Simulation summary

- Au1 Cr3 O8 (C2/m): r2SCAN+U principal component of the electric field gradient at the gold site -30.5 ×10²¹ V/m², gold electric field gradient (EFG) asymmetry parameter 0.29, unsigned quadrupole coupling constant (QCC) of Au 403 MHz, highest Au NQR frequency 204 MHz
- Au1 Na1 O8 S2 (P2$_1$/c): r²SCAN unsigned quadrupole coupling constant (QCC) of Au 115 MHz, highest Au NQR frequency 61.2 MHz
- Mn1 Pt4 Zn3 (I4/mmm): r²SCAN principal component of the electric field gradient at the platinum site 18.0 ×10²¹ V/m², platinum electric field gradient (EFG) asymmetry parameter 0.28
- Mg2 Mn1 N4 Tc1 (P2): HSE calculated energy gap 1.02 eV
- Ce1 Cr2 O8 Rb1 (C2/m): r2SCAN+U shifted to the HSE06 gap calculated optical absorption onset relative to E$_g$ 0.00 eV, optical absorption edge at 10 μm⁻¹ (direct transitions only) 1.87 eV, direct contribution to the absorption coefficient at 589 nm 12 per μm, ideal solar conversion efficiency of a 0.5 micron thick PV cell without phonon-assisted absorption 19.6 %
- lead iodide/phosphorene vdW heterojunction: HSE06 with a spin-orbit shift calculated energy gap of phosphorene 1.554 eV, calculated energy gap of PbI$_2$ 2.450 eV
- Pd2 V1 (Immm): r2SCAN + SOC orbital moment μ$_L$ of V for spins parallel to the c axis 0.016 μ_B, orbital contribution to the V magnetic moment with spins oriented along [1 0.61 0] 0.001 μ_B, orbital contribution to the Pd magnetic moment with spins oriented along [1 0.61 0] 0.004 μ_B
- Bi7 O20 P4 (P$\bar{1}$): r²SCAN calculated energy gap 0.67 eV
- C15 TaBe$_2$: r²SCAN position of the lowest plasmon resonance 18.77 eV
- double perovskite Ba$_2$DySbO$_6$, $\mathrm{La_{Ba}}$ center, in the growth that favours it most: r2SCAN with HSE06 band edges (remark: further charges may be stable) defect formation enthalpy with the Fermi energy at midgap 0.50 eV
- BiInO3 (Pcca): r2SCAN + SOC thermoelectric power of the undoped crystal at 900 K with density-of-states scattering -949 μV/K
- Cu2 S2 Se2 Sn1 Zn1 (Fmm2): GW (G₀W₀@HSE06) calculated energy gap 1.14 eV